First-principles data

We ran r2SCAN meta-GGA on a Te_Si-C_i pair in silicon (Si) (total magnetic moment 1 μB for q = +1 and 0 μB for q = 0) (remark: such values missed their lab check) and found that its emission width at 0 K (electron capture at charge +1) is 0.10 eV and its emission width at 0 K (hole capture at charge 0) is 0.11 eV.

When Au on Ga's site in β-Ga2O3 (C2/m) (on the Ga site with 6 O neighbours at a mean 2.00 Å, net spin 1 μB at charge -1 and 0 μB at charge -2) is calculated with DD-r2SCAN (remark: it has rearranged away from the named sites; one vibration describes it poorly; the host also self-traps holes; such values missed their lab check), the emission width at 0 K (hole capture at charge -2) is 0.40 eV.

When vanadium at the Al position in aluminum nitride (AlN) (total magnetic moment 0 μB for q = +2 and 1 μB for q = +1) is calculated with HSE06 hybrid DFT (remark: such values missed their lab check), the emission width at 0 K (electron capture at charge +2) is 0.64 eV.

We ran HISS on a vacancy of O in cubic Sc2O3 (Ia-3) (net spin 1 μB at charge +1 and 0 μB at charge 0) (remark: such values missed their lab check) and found that its emission width at 0 K (electron capture at charge +1) is 0.54 eV and its emission width at 0 K (hole capture at charge 0) is 0.57 eV.

We ran HISS on a W_In-O_i pair in IGZO (InGaZnO4) (P2/m) (cation-ordered structure, In site coordinated by 6 O, average distance 2.19 Å, total magnetic moment 1 μB for q = +2 and 0 μB for q = +1, metastable configuration for q = +2) (remark: one charge is never the lowest (negative U); such values missed their lab check) and found that its emission width at 0 K (electron capture at charge +2) is 0.50 eV.

We ran DD-r2SCAN on Ta_Al in α-alumina (total magnetic moment 0 μB for q = +2 and 1 μB for q = +1) (remark: such values missed their lab check) and found that its emission width at 0 K (hole capture at charge +1) is 0.76 eV.

We ran r2SCAN meta-GGA on a Ti_Hf-N_i pair in monoclinic hafnium oxide (N↑ − N↓ equivalent to 0 μB at q = +1 and 1 μB at q = 0, higher-lying local minimum at q = 0) (remark: one charge is never the lowest (negative U); the host also self-traps holes; such values missed their lab check) and found that its emission width at 0 K (hole capture at charge 0) is 0.52 eV.

When a C_O-Cu_i pair in alpha-quartz silica (P3221) (N↑ − N↓ equivalent to 1 μB at q = -2 and 0 μB at q = -3, higher-lying local minimum at q = -2) is calculated with DD-r2SCAN (remark: one charge is never the lowest (negative U); an unsure charge correction; such values missed their lab check), the emission width at 0 K (electron capture at charge -2) is 0.69 eV and the emission width at 0 K (hole capture at charge -3) is 0.69 eV.

When Ag on Ga's site in zinc-blende GaP (F-43m) (net spin 2 μB at charge 0 and 1 μB at charge -1) is calculated with DD-r2SCAN (remark: the spin is unsure; such values missed their lab check), the emission width at 0 K (electron capture at charge 0) is 0.13 eV and the emission width at 0 K (hole capture at charge -1) is 0.12 eV.

We ran HSE06 hybrid DFT on an Al_Ga-V_Ga pair in gallium nitride (GaN) (total magnetic moment 2 μB for q = -1 and 1 μB for q = -2) (remark: such values missed their lab check) and found that its emission width at 0 K (hole capture at charge -2) is 0.34 eV.

We ran HISS on V_N in boron nitride (BN) (F-43m) (total magnetic moment 1 μB for q = +2 and 0 μB for q = +1) (remark: such values missed their lab check) and found that its emission width at 0 K (electron capture at charge +2) is 0.73 eV.

When a P_C-P_Si pair in 4H-silicon carbide (P63mc) (hexagonal C site plus cubic (k) Si site, M(q = +1) = 1 μ_B, M(q = 0) = 0 μ_B) is calculated with HISS (remark: one charge is never the lowest (negative U); such values missed their lab check), the emission width at 0 K (hole capture at charge 0) is 0.56 eV.

We ran DD-r2SCAN on C on Si's site next to a vacancy of N in β-Si3N4 (P63/m) (on the N site with 3 Si neighbours at a mean 1.74 Å, net spin 1 μB at charge -2 and 0 μB at charge -3, in a metastable form at charge -2) (remark: it has rearranged away from the named sites; the same atoms are lower as another defect; such values missed their lab check) and found that its emission width at 0 K (electron capture at charge -2) is 0.54 eV and its emission width at 0 K (hole capture at charge -3) is 0.73 eV.

When O_As in aluminum arsenide (AlAs) (total magnetic moment 0 μB for q = +1 and 1 μB for q = 0) is calculated with DD-r2SCAN (remark: such values missed their lab check), the emission width at 0 K (electron capture at charge +1) is 0.15 eV and the emission width at 0 K (hole capture at charge 0) is 0.27 eV.

When Y_Hf in zircon-type hafnium silicate (total magnetic moment 1 μB for q = 0 and 0 μB for q = -1) is calculated with HSE06 hybrid DFT (remark: depends on the cell's size; such values missed their lab check), the emission width at 0 K (electron capture at charge 0) is 0.66 eV.

When Cu on La's site in hexagonal La2O3 (P-3m1) (net spin 0 μB at charge 0 and 1 μB at charge -1) is calculated with HISS (remark: it has rearranged away from the named sites; such values missed their lab check), the emission width at 0 K (electron capture at charge 0) is 0.60 eV.

We ran HISS on Al on Zr's site next to interstitial H in HfZrO4 (Pc) (net spin 1 μB at charge -1 and 0 μB at charge -2, in a metastable form at charge -1) (remark: one charge is never the lowest (negative U); the host also self-traps holes; such values missed their lab check) and found that its emission width at 0 K (hole capture at charge -2) is 0.56 eV.

When Zn_Si in zinc-blende Si0.5Ge0.5 (ordered alloy, total magnetic moment 2 μB for q = 0 and 1 μB for q = -1) is calculated with HSE06 hybrid DFT (remark: the spin is unsure; depends on the cell's size; such values missed their lab check), the emission width at 0 K (electron capture at charge 0) is 0.08 eV and the emission width at 0 K (hole capture at charge -1) is 0.05 eV.

When Au_Ti in rutile titanium dioxide (total magnetic moment 0 μB for q = +1 and 1 μB for q = 0) is calculated with DD-r2SCAN (remark: one charge is never the lowest (negative U); depends on the cell's size; a lower state was found; such values missed their lab check), the emission width at 0 K (electron capture at charge +1) is 0.53 eV.

When Cu_Sn in rutile tin dioxide (P42/mnm) (total magnetic moment 2 μB for q = -1 and 1 μB for q = -2) is calculated with DD-r2SCAN (remark: such values missed their lab check), the emission width at 0 K (hole capture at charge -2) is 0.53 eV.

We ran HSE06 hybrid DFT on an As_Ga-H_i pair in gallium arsenide (GaAs) (total magnetic moment 1 μB for q = 0 and 0 μB for q = -1) (remark: one charge is never the lowest (negative U); such values missed their lab check) and found that its emission width at 0 K (electron capture at charge 0) is 0.12 eV and its emission width at 0 K (hole capture at charge -1) is 0.11 eV.

When Be on C's site next to a vacancy of C in C (Fd-3m) (net spin 1 μB at charge +1 and 0 μB at charge 0) is calculated with HISS (remark: such values missed their lab check), the emission width at 0 K (electron capture at charge +1) is 0.29 eV.

We ran HISS on Co_Ti in tetragonal strontium titanate (I4/mcm) (N↑ − N↓ equivalent to 1 μB at q = 0 and 2 μB at q = -1, higher-lying local minimum at q = -1) (remark: the spin is unsure; a lower electronic state was found; depends on the cell's size; may include a distortion of the host itself; such values missed their lab check) and found that its emission width at 0 K (electron capture at charge 0) is 0.65 eV.

We ran HSE06 hybrid DFT on vanadium at the B position in cubic boron arsenide (F-43m) (N↑ − N↓ equivalent to 2 μB at q = 0 and 3 μB at q = -1, higher-lying local minimum at q = -1) (remark: such values missed their lab check) and found that its emission width at 0 K (hole capture at charge -1) is 0.14 eV.